First-principles data

## (0001)-oriented wurtzite-phase ZnO, surface-hydroxylated to 5.6 bridging OH groups/nm², surface O atom (bonded to H and Zn, and to Zn of the adsorbate; 0.7 Å above the adsorbate-free surface's top heavy atom) beside the adsorbed product of the step O-ZnEt* + OH → O-Zn(OH)* + Et (earlier: ZnEt2 binds at O-H and loses Et as C2H6), coverage 0.92 per nm²
r2SCAN ΔSCF on r2SCAN+rVV10 geometries results
remark: its lab check passed, but had no case like this; the slab has an unscreened polarization field; the product may have lower forms
screening component of the substrate-referenced oxygen 1s binding-energy shift: 1.17 eV